Task: estimate the HISS+SOC result for Ba6SrCa2Zn3 (space group Cmm2).
Answer: volume 46 Å³ per atom

Task: estimate the HSE06 hybrid DFT result for SrMg₂Sn₂ (space group I4/mmm, no. 139) (+2.4% axial strain in the [110] direction).
Answer: volume 28 Å³ per atom

Q: What does GGA-PBEsol give for Nb₃C₂P (space group P6₃/mmc, no. 194)?
A: The volume is 12 Å³ per atom.

Q: What does mBEEF give for Ba₃CaTe₄ (space group Cmmm, no. 65)?
A: The volume is 42 Å³ per atom.

Q: What does r2SCAN meta-GGA give for MgZn3Se2Te2 (space group P3m1) (at 6 GPa)?
A: The volume is 24 Å³ per atom.

Q: What does r²SCANh give for BeHg3S2Se2 (space group Fmm2)?
A: The volume is 24 Å³ per atom.

Q: What does GGA-PBEsol give for B₄P₂AsSb (space group P4̄m2, no. 115) (-1.5% axial strain in the [001] direction)?
A: The volume is 13 Å³ per atom.

Task: estimate the r2SCAN meta-GGA result for Cd₃SSe₂ (space group Cmc2₁, no. 36).
Answer: volume 28 Å³ per atom

Q: What does r²SCAN50 give for GaBN₂ (space group P4̄m2, no. 115)?
A: The volume is 8 Å³ per atom.

Q: What does MACE-MPA-0 (machine-learned potential) give for Co₂NiSi₃P₆ (space group C2, no. 5) (P = 4 GPa)?
A: The volume is 16 Å³ per atom.

Task: estimate the r²SCAN+SOC result for Ti₂WAl₃ (space group R3̄m, no. 166).
Answer: volume 16 Å³ per atom

Q: What does GGA-PBEsol give for Sn₃Hg₂PbS₆ (space group P3̄1m, no. 162)?
A: The volume is 23 Å³ per atom.

Task: estimate the r²SCAN+rVV10 result for NbVW₂ (space group Fm3̄m, no. 225).
Answer: volume 16 Å³ per atom

Q: What does GGA-PBEsol give for Au₂Ag₈InSb (space group C2/m, no. 12)?
A: The volume is 18 Å³ per atom.

Q: What does GGA-PBEsol give for Cs₂ZnF₅ (space group P4/mmm, no. 123)?
A: The volume is 21 Å³ per atom.

Q: What does PET-MAD-S 1.6 (machine-learned potential) give for HfPtPdCu (space group I4̄m2, no. 119)?
A: The volume is 15 Å³ per atom.